We ran r2SCAN on PtAu(SO4)2 (C2/m) and found that its density is 5.47 g/cm³.

We ran r2SCAN on Eu3V2O8 (C2, monoclinic) and found that its density is 6.43 g/cm³.

We ran r2SCAN+rVV10 on BiGaSe3 (P21/m, monoclinic) (remark: elastically unstable) and found that its density is 5.72 g/cm³.

We ran r2SCAN on La2Hf2O7 (P21, monoclinic) and found that its density is 7.91 g/cm³. In the lab, La2Hf2O7 (pyrochlore, Fd-3m) shows a density of 7.84 g/cm³.

We ran r2SCAN+rVV10 on Mg7Bi3N2 (Cmmm, orthorhombic) and found that its density is 5.89 g/cm³.

We ran r2SCAN on Sr2AuZn3Sn4 (P-4m2, tetragonal) and found that its density is 7.06 g/cm³.

When Mg6PdBi2 (P-62m, hexagonal) is calculated with r2SCAN, the density is 5.37 g/cm³.

When CuRh5S8 (F-43m, cubic) is calculated with r2SCAN, the density is 5.84 g/cm³.